Simulation summary

r2SCAN molecular dynamics predicts that one impact of a neutral 50 eV Ar atom on β-phase Si3N4(0001) with NH2 at 6.0 and NH at 6.0 per nm², following replacement of 6.0 NH2 per nm² with Cl (incidence along the surface normal, impact parameter 0.08 Å with respect to H at height 0.7 Å and 0.49 Å with respect to N at depth 0.1 Å, surface temperature 0 K, depth counted downward from the top host atom) (remark: one trajectory, not a mean) has a slab KE at t = 0.8 fs of 0.00 eV, a slab KE at t = 5 fs of 0.00 eV, a slab KE at t = 9.2 fs of 0.00 eV, a slab KE at t = 13.4 fs of 0.02 eV, a slab KE at t = 17.6 fs of 0.33 eV and a slab KE at t = 22.1 fs of 5.22 eV.

r2SCAN molecular dynamics gives one impact of a neutral 25 eV Ar atom on Cl/Cu(111) with 9.1 Cl per nm² added to the bare surface (normal incidence (θ = 0°), target point 0.1 Å from the highest Cu atom, passing 1.83 Å from Cl 1.6 Å above the top and 1.97 Å from Cl 1.6 Å above the top, slab held at 0 K, depth below the uppermost host atom (negative values above it)) (remark: one trajectory, not a mean) a slab KE at t = 529.1 fs of 5.03 eV.

r2SCAN molecular dynamics gives one impact of a neutral 25 eV Ar atom on bare MgO(100) surface (polar angle 0°, impact parameter 1.09 Å relative to the outermost O and 1.11 Å relative to the outermost Mg, 0 K, depth referenced to the highest host atom (negative above)) (remark: the total energy wasn't well conserved; one trajectory, not a mean) a slab KE at t = 230.8 fs of 7.21 eV.

r2SCAN molecular dynamics gives one impact of a neutral 35 eV Ar atom on bare amorphous InGaZnO4 (incident along the normal, on a line that passes 0.86 Å from O 2.0 Å below the top and 1.02 Å from Zn 2.0 Å below the top, slab at 0 K, depths below the host's highest atom, negative above it) (remark: one trajectory, not a mean; a learned potential made the glass) a slab KE at t = 1 fs of 0.00 eV, a slab KE at t = 6 fs of 0.00 eV, a slab KE at t = 11 fs of 0.00 eV, a slab KE at t = 16.1 fs of 0.11 eV, a slab KE at t = 21.7 fs of 2.68 eV and a slab KE at t = 24.7 fs of 7.94 eV.

r2SCAN molecular dynamics gives one impact of a neutral 15 eV Ar atom on initially clean buckled-dimer Si(100)-p(2×2) with 13.5 F atoms added per nm² (incident along the normal, aimed at a point 0.1 Å from the highest atom, which is F, on a line that passes 0.10 Å from F 1.0 Å above the top and 1.01 Å from Si 0.2 Å below the top, slab at 0 K, depths below the host's highest atom, negative above it) (remark: the total energy wasn't well conserved; one trajectory, not a mean) a slab KE at t = 1.3 fs of 0.00 eV, a slab KE at t = 8.9 fs of 0.00 eV, a slab KE at t = 16.7 fs of 0.12 eV, a slab KE at t = 23.9 fs of 2.92 eV, a slab KE at t = 27.8 fs of 6.81 eV and a slab KE at t = 55.4 fs of 9.66 eV.

r2SCAN molecular dynamics predicts that one impact of a neutral 25 eV Kr atom on Si0.5Ge0.5(100)-(2×1), with one Cl on each dimer atom (incident along the normal, aimed at a point 0.1 Å from the highest Si atom, on a line that passes 0.64 Å from Cl 1.9 Å above the top and 0.10 Å from Si at the top, slab at 0 K, depths below the host's highest atom, negative above it) (remark: one trajectory, not a mean) has a slab KE at t = 1.3 fs of 0.00 eV, a slab KE at t = 9.8 fs of 0.00 eV, a slab KE at t = 18.5 fs of 0.02 eV, a slab KE at t = 27.5 fs of 0.81 eV, a slab KE at t = 33.7 fs of 4.26 eV and a slab KE at t = 40.4 fs of 10.48 eV.

r2SCAN molecular dynamics gives one impact of a neutral 50 eV Ar atom on α-quartz SiO2(0001) with 9.7 geminal silanols per nm², after adding 2.8 HCl per nm² (incident along the normal, on a line that passes 1.88 Å from Cl 2.1 Å above the top and 0.48 Å from H 0.6 Å above the top, slab at 0 K, depths below the host's highest atom, negative above it) (remark: the total energy wasn't well conserved; one trajectory, not a mean) a slab KE at t = 26.5 fs of 4.43 eV, a slab KE at t = 29.8 fs of 9.48 eV, a slab KE at t = 52.6 fs of 26.19 eV, a slab KE at t = 130.4 fs of 17.12 eV, a slab KE at t = 243.5 fs of 16.03 eV and a slab KE at t = 314.6 fs of 12.59 eV.

r2SCAN molecular dynamics gives one impact of a neutral 50 eV Ar atom on fluorinated m-HfO2(-111) holding 18.3 F/nm², after 4.6/nm² exchanges of O for 2 F (normal incidence (θ = 0°), target point 0.1 Å from the highest Hf atom, passing 1.35 Å from F 1.2 Å above the top and 1.67 Å from F 1.0 Å above the top, slab held at 0 K, depth below the uppermost host atom (negative values above it)) (remark: one trajectory, not a mean) a slab KE at t = 28.7 fs of 26.02 eV, a slab KE at t = 36 fs of 24.67 eV, a slab KE at t = 43.1 fs of 21.88 eV, a slab KE at t = 50.1 fs of 20.79 eV, a slab KE at t = 90.5 fs of 18.26 eV and a slab KE at t = 299.6 fs of 10.97 eV.

r2SCAN molecular dynamics gives one impact of a neutral 50 eV Ar atom on bare Al(100) slab (incident perpendicular to a 0 K slab, targeted 0.1 Å from the uppermost Al atom, undeflected path passing 0.10 Å from a top Al atom and 1.90 Å from one 2.1 Å below the top, depths positive below and negative above the uppermost host atom) (remark: one trajectory, not a mean) a slab KE at t = 0.8 fs of 0.00 eV, a slab KE at t = 5 fs of 0.00 eV, a slab KE at t = 9.2 fs of 0.00 eV, a slab KE at t = 13.4 fs of 0.04 eV, a slab KE at t = 18 fs of 3.82 eV and a slab KE at t = 19.1 fs of 9.22 eV.

r2SCAN molecular dynamics gives one impact of a neutral 15 eV Ar atom on O/W(110) with 14.2 O per nm² added to the bare surface (incident along the normal, aimed at a point 0.1 Å from the middle of the widest gap between the top atoms, on a line that passes 1.47 Å from O 1.2 Å above the top and 1.59 Å from O 1.2 Å above the top, slab at 0 K, depths below the host's highest atom, negative above it) (remark: one trajectory, not a mean) a slab KE at t = 64.3 fs of 2.66 eV, a slab KE at t = 77 fs of 2.71 eV, a slab KE at t = 88.8 fs of 2.97 eV, a slab KE at t = 100.6 fs of 4.13 eV, a slab KE at t = 112.3 fs of 3.01 eV and a slab KE at t = 152.7 fs of 4.26 eV.